## SiHCl3 adsorbed on Cu(111)
r²SCAN+rVV10//rev-vdW-DF2 results
remark: the same calculation in rev-vdW-DF2 missed its lab check
adsorption energy (negative if bound): -0.50 eV
formation energy (against HCl(g), SiH4(g) and H2(g)): -3.04 eV